{"formula": "stibnite Sb2S3", "sg": "Pnma", "case": "P on Sb's site, on the 4c site with 6 S neighbours at a mean 2.84 Å", "xc": "hybrid DFT (HSE06)", "remark": "a lower state may be missing; a charge may not be stable", "lowest thermodynamically stable charge state [e]": -2}
{"formula": "YAl3N4", "sg": "Cm, #8", "case": "Ce at the Al position, atomically ordered alloy, substitution at the 2a Wyckoff site, 4 neighbouring N atoms, average site–N distance 1.96 Å", "xc": "hybrid DFT (HSE06)", "remark": "a charge may not be stable; not checked against measurements", "lowest thermodynamically stable charge state [e]": -3}
{"formula": "zinc telluride", "case": "Pb at the Zn position", "xc": "hybrid DFT (HSE06)", "remark": "a further charge may be stable", "lowest thermodynamically stable charge state [e]": 0.00}
{"formula": "GaAl7N8", "sg": "Cm, #8", "case": "Cr interstitial, atomically ordered alloy", "xc": "hybrid DFT (HSE06)", "remark": "a lower state may be missing; a charge may not be stable; this method missed its lab check", "lowest thermodynamically stable charge state [e]": -2}
{"formula": "C-type scandia", "case": "Li at the Sc position, substitutional site 8a, coordination number 6 with O ligands, mean bond length at the site 2.12 Å", "xc": "hybrid DFT (HSE06)", "remark": "a further charge may be stable", "lowest thermodynamically stable charge state [e]": -2}
{"formula": "Zn4SeS3", "sg": "P-43m, #215", "case": "N at the Se position, atomically ordered alloy", "xc": "hybrid DFT (HSE06)", "remark": "a lower state may be missing; a further charge may be stable; not checked against measurements", "lowest thermodynamically stable charge state [e]": -1}
{"formula": "LiNbO3-type lithium tantalate", "case": "Pt interstitial", "xc": "DD-RSH-CAM", "remark": "a lower state may be missing; a further charge may be stable; this method missed its lab check", "lowest thermodynamically stable charge state [e]": -2}
{"formula": "cristobalite-like GeSe2", "sg": "I-42d", "case": "interstitial Mn", "xc": "r2SCAN+rVV10 with HSE06 band edges", "remark": "a lower state may be missing; a charge may not be stable; a further charge may be stable", "lowest thermodynamically stable charge state [e]": -3}
{"formula": "2H-molybdenum diselenide", "case": "Fe at the Mo position", "xc": "DD-RSH-CAM", "remark": "a charge may not be stable; this method missed its lab check", "lowest thermodynamically stable charge state [e]": -4}
{"formula": "HfZrO4", "sg": "Cmmm", "case": "Ce on Zr's site", "xc": "DD-RSH-CAM", "remark": "a further charge may be stable; not checked against measurements", "lowest thermodynamically stable charge state [e]": -1}
{"formula": "InAl3P4", "sg": "P-43m, #215", "case": "Sb at the Al position, atomically ordered alloy", "xc": "hybrid DFT (HSE06)", "remark": "a charge may not be stable", "lowest thermodynamically stable charge state [e]": -1}
{"formula": "MgZn7Se8", "sg": "F-43m, #216", "case": "As interstitial, atomically ordered alloy", "xc": "hybrid DFT (HSE06)", "remark": "a lower state may be missing; a further charge may be stable; this method missed its lab check", "lowest thermodynamically stable charge state [e]": -1}